Computed values

At the DFT-PBEsol level, cubic HfAuIn [F-43m, No. 216] (remark: without LO-TO splitting) shows a highest-frequency Γ mode without LO–TO splitting of 161 cm-1.
At the r²SCAN+D3(BJ)-ATM level, Zn2SiO4 [I-42d] (at 9 GPa) shows a static relative permittivity of 10.8. In experiments on Zn2SiO4 (willemite, R-3) at ambient pressure, the static permittivity is 6.6 (ceramic, at microwave frequency).
At the PET-OMat-S+D3(BJ) (machine-learned potential) level, monoclinic Ag2CdGeS3Se [Cm, No. 8] (remark: without LO-TO splitting) shows a highest-frequency Γ mode without LO–TO splitting of 362 cm-1.
According to DFT (LDA), Mg3Hf2ZrIr3In3 [Imm2] (remark: doubtful) has a m_e* of 0.99 m0.